First-principles data

a (10-14)-oriented NaPrTe2 surface in R-3m was studied in r2SCAN+rVV10, where its specific surface energy equals 0.43 J m⁻².

tetragonal perovskite sodium tantalate was studied in DFT-r2SCAN, where its magnetic moment per atom equals 0.00 μ_B/atom.

Within DFT-r2SCAN, stannite Cu2MnGeTe4 is found to have a shear modulus G of 22 GPa and an elastic modulus (E) of 57 GPa.

Within r2SCAN+rVV10, Cu6TiWS8 in F-43m is found to have a crystal density of 4.62 g/cm³, an energy relative to the most stable decomposition products of 3 meV/atom and a cohesion energy of 4.56 eV/atom.

Within PET-MAD corrected by r2SCAN, by classical dynamics at 300 K, tetragonal rutile tin dioxide (temperature: 1200) is found to have an αL(300 K) from MD with a DFT-corrected MLIP of 6.0 ppm/K.

Within DFT-r2SCAN, Sb3AsTe3 in R3m is found to have a bulk elastic modulus of 28 GPa.

Within AFQMC on cohesion (with the RPA's size correction), Rb2S in Pnma is found to have a cohesive energy from auxiliary-field quantum Monte Carlo of 2.71 eV/atom and a correlation fraction of the cohesive energy (E_coh^corr/E_coh) of 38 %. As measured, Rb2S (Fm-3m) has a cohesive energy of 191.1 kcal/mol (experimental atomization energy per formula unit).

Rb6MgBr8 in Fm-3m was studied in diffusion Monte Carlo on cohesion (with LDA's fixed nodes, against r2SCAN), where its DMC correction to the cohesive energy equals 0.11 eV/atom.

LiCuIn2Se4 in I-4 was studied in DFT-r2SCAN, where its shear modulus G equals 19 GPa and its elastic modulus (E) equals 50 GPa.

Within rev-vdW-DF2, SnTe2 in P-3m1 is found to have an E_form of -0.13 eV/atom.

YCu4Al2 in Cmmm was studied in the RPA on the volume (on r2SCAN's orbitals), where its RPA atomic volume equals 15.90 A^3/atom.

Within DFT-r2SCAN, calcium pyrotantalate in P21 is found to have an E_form of -3.33 eV/atom.

Within DFT-r2SCAN, LiCaAs in Pnma is found to have a shear modulus G of 37 GPa and an elastic modulus (E) of 87 GPa.

B4COCl6 in Pnma was studied in DFT-HSE06, where its calculated minimum direct energy gap equals 4.80 eV.

Within derived from HSE06 under pressure (with r2SCAN+rVV10's cells and pressures), ScO2 in C2/m is found to have a magnitude of the derivative of the HSE06 energy gap with respect to ln V of 2.29 eV.

A15 V3Ir was studied in PBEsol+DMFT at 600 K with a fixed double counting, paramagnetic, where its calculated paramagnetic-phase band gap from dynamical mean-field theory equals 0.0 eV, its DMFT mass enhancement 1/Z equals 1.21, its linear specific-heat coefficient γ (DMFT, per f.u.) equals 7.8 mJ/(mol K²), its largest unscreened (instantaneous) local moment along one axis within DMFT equals 1.84 μB and its DMFT long-time local moment along one axis in the paramagnetic state, maximum over sites equals 0.15 μB. Experimentally, it has a band gap of 0 eV (A15, a metal, no gap).

Ho3Ga5O12 in Ia-3d was studied in DFT-HSE06 (remark: 4f levels left out), where its calculated minimum direct energy gap equals 5.31 eV.

Ba2CuOsO6 in I4/m (double counting: following, kelvin: 600) was studied in r2SCAN+DMFT at 600 K, where its percentage of magnetic-ion-derived states at the poorer edge of the DMFT gap Eg, reported as 0 if Eg is zero or set by a wide band equals 0.00 %.

Within the RPA on the volume (on r2SCAN's orbitals), MgAgBi in F-43m is found to have a RPA atomic volume of 24.28 A^3/atom.

a (112)-oriented Ca5Sb3O surface in I4/mcm was studied in DFT-r2SCAN, where its specific surface energy equals 0.67 J m⁻².

The (0001) surface of SbSiTe3 in R-3 was studied in r2SCAN+rVV10, where its specific surface energy equals 0.14 J m⁻².

Within DFT-r2SCAN, Fe3GaSi2 in P212121 is found to have a bulk elastic modulus of 173 GPa.

Within PBEsol, with HSE06's band energies, palladium diphosphide in C2/c (carriers: electrons) is found to have a mobility of electrons along the most favourable axis, calculated with full matrix elements of 2900 cm²/Vs, a μ(m*_DOS/m0)^(3/2) for electrons of 560 cm²/Vs, a momentum relaxation time τm of electrons of 180 fs, a magnitude of the Seebeck coefficient at an electron concentration of 10¹⁸ cm⁻³ in that model of 360 uV/K, a relative contribution of acoustic phonons to the resistivity for conduction electrons, to the nearest 5 per cent of 30 % and an electron density-of-states effective mass (HSE06) of 0.55 m_0.

LiInTe2 in I-42d was studied in HSE06+D3, where its bulk modulus K at the HSE06 level equals 32 GPa, its G_HSE06 equals 12 GPa, its E (HSE06) equals 33 GPa, its mean sound velocity vm equals 1.747 km/s and its G_min equals 7.4 GPa.

Ho(TeO3)Cl in Pnma was studied in DFT-HSE06 (remark: 4f levels left out), where its calculated minimum direct energy gap equals 5.21 eV.

Within DFT-HSE06, Ag2HgSiSe4 in I-4 is found to have a volume per atom of 26.1 A^3/atom.

Within DFT-r2SCAN, BaPb in Cmcm is found to have a magnetic moment per atom of 0.00 μ_B/atom.

The (110) surface of Gd2MoO6 in C2/c was studied in DFT-r2SCAN, where its specific surface energy equals 0.89 J m⁻².

Within DFT-r2SCAN, the (111) surface of HfZn2Sn in P4/mmm is found to have a specific surface energy of 1.03 J m⁻².

Within r2SCAN+DMFT at 600 K with a fixed double counting, CaNi3Zn2 in P6/mmm is found to have a percentage of magnetic-ion-derived states at the poorer edge of the DMFT gap Eg, reported as 0 if Eg is zero or set by a wide band of 0.00 %.

HfN in P63/mmc was studied in DFT-r2SCAN, where its crystal density equals 13.75 g/cm³, its cohesion energy equals 7.49 eV/atom and its DOS(EF) equals 0.099 per eV per atom. As measured, HfN (NaCl type, Fm-3m) has a cohesive energy of 7.99 eV per atom. As measured, HfN (fcc, Fm-3m) has a density of 13.84 g/cm³ (theoretical density).

Mg2Sn2AsP3 in C2 was studied in r2SCAN+rVV10, where its shear modulus G equals 28 GPa and its elastic modulus (E) equals 73 GPa.